| compound | space group | functional | remark | mean electron mass [m_e] |
|---|---|---|---|---|
| BrF2K | P63/mmc, hexagonal | r2SCAN | - | 1.08 |
| AgBaScSe3 | Cmcm, orthorhombic | PBEsol | - | 0.77 |
| AsMg5P7 | Cm, monoclinic | r2SCAN | - | 0.27 |
| Ba4Hf3O12Ti | Amm2, orthorhombic | PBEsol | - | 2.96 |
| Br4I2MgScTl | C2, monoclinic | PBEsol | doubtful | 1.68 |
| Na4H4TeS3 | Cm | MS1 | - | 0.31 |
| ScLiO2 | P63/mmc | r2SCAN | - | 0.60 |
| AlCuMg2S4 | I-42m, tetragonal | PBEsol | - | 0.22 |
| Cd2HgTe5Zn2 | R3m, rhombohedral | r2SCAN | - | 0.07 |
| AsCa4CsP2 | P4/mmm, tetragonal | r2SCAN | - | 0.56 |
| PSbSnZn | Cc, monoclinic | N12 | doubtful: the gap is so narrow that the bands may be inverted | 0.04 |
| AgBeCuS4Si | I-4, tetragonal | r2SCAN | - | 0.31 |
| Rb2S3ScSeY | Pm, monoclinic | r2SCAN | doubtful | 0.67 |
| As3I4PTe4 | P3m1, trigonal | SCAN+rVV10 | doubtful | 0.63 |
| Cd2O8Sn3 | C2/m, monoclinic | vdW-DF3-opt2 | - | 0.20 |
| LuNbO4 | Pban, orthorhombic | BLYP+U | - | 3.53 |